{"compound": "cubic Li2S(111)/hexagonal InN(10-10) heterojunction", "method": "r²SCAN+rVV10 with HSE06 band edges", "hole barrier from the film into the substrate [eV]": -0.79, "electron barrier from the substrate into the film [eV]": 2.85}
{"compound": "P-3m1 CaMg2N2(0001) on P-3m1 CaMg2Bi2(0001)", "method": "r²SCAN+rVV10 with HSE06 band edges", "hole barrier from the film into the substrate [eV]": -1.61, "electron barrier from the substrate into the film [eV]": 1.12}